Calculations on Sm2Pt9Al3 (C2/c) with r²SCAN (remark: 4f levels left out) yield a computed electronic band gap of 0.0 eV.

With r²SCAN+rVV10, we obtain for AlZr₃N₂ (P6₃/mmc) (remark: the magnetic order is undecided) a net magnetization of 0.1 μB/atom.

With RPBE, we obtain for the (11-21) surface plane of CrCoAs (P-62m) a DFT-RPBE adsorption energy E_ad of molecularly adsorbed H₂O of -0.48 eV.

With r²SCAN, we obtain for GdAg₃ (Pmmn) an elastic shear modulus of 21 GPa and a Young's modulus E of 58 GPa.

With an optimally tuned hybrid with spin-orbit coupling, we obtain for stannite Cu2CdSnS4 (I-42m) a computed electronic band gap of 1.2 eV. As measured, Cu2CdSnS4 (I-42m) has a band gap of 1.4 eV (tetragonal).

With r²SCAN, we obtain for the (110) surface of half-Heusler MnNiSb (F-43m) a vacuum work function of 4.5 eV.

With r²SCANh, we obtain for Ca₃₂Ti₇MoN₃₂ (P1) a computed electronic band gap of 0.6 eV.

With r²SCAN, we obtain for Zr4SiAs (P4/mcc) an E_form of -0.9 eV atom⁻¹.